DFT results

Crystal & Space group & Theory & Result \\
\hline
Bi1 O9 P3 & C2221 & HSE06 & theoretical direct gap Eg^dir 6.52 eV; theoretical band-gap energy (incl. SOC) 5.32 eV; theoretical minimum vertical band gap in the presence of SOC 5.32 eV \\
Ag3MgF7 & C2/m & HSE06 & theoretical direct gap Eg^dir 1.61 eV \\
Cs2 Pu1 S4 Y1 & P2/m & HSE06 & theoretical direct gap Eg^dir 1.90 eV \\
orthorhombic Sr2Ge & Pnma & HSE06 & theoretical direct gap Eg^dir 0.81 eV; theoretical band-gap energy (incl. SOC) 0.81 eV \\
Ag2 Cl4 Cs1 Tl1 & I222 & r²SCAN+rVV10 & theoretical direct gap Eg^dir 3.10 eV; theoretical band-gap energy (incl. SOC) 2.43 eV \\
Co1 Na5 O2 Te1 & P4/mmm & r²SCAN & theoretical direct gap Eg^dir 1.08 eV; theoretical band-gap energy (incl. SOC) 1.04 eV \\
Ge1 Sn1 Te2 & R-3m & GW (G0W0 from HSE06) & theoretical direct gap Eg^dir 0.45 eV; VBM quasiparticle weight Z 0.78; CBM quasiparticle weight Z 0.78 \\
Ba1 Br8 Mn1 Sr2 & P2/m & HSE06 & theoretical direct gap Eg^dir 4.78 eV \\
KNbOI4 & C2 & HSE06 & theoretical direct gap Eg^dir 1.51 eV; theoretical band-gap energy (incl. SOC) 1.40 eV; theoretical minimum vertical band gap in the presence of SOC 1.41 eV \\
CuS2O7 & P-1 & HSE06 & theoretical direct gap Eg^dir 4.26 eV \\
C12H10Br2 & C2/c & r²SCAN+rVV10 & theoretical direct gap Eg^dir 3.08 eV \\
Sr3Ta4O12F2 & R-3m & HSE06 & theoretical direct gap Eg^dir 5.25 eV; theoretical band-gap energy (incl. SOC) 4.88 eV; theoretical minimum vertical band gap in the presence of SOC 5.10 eV \\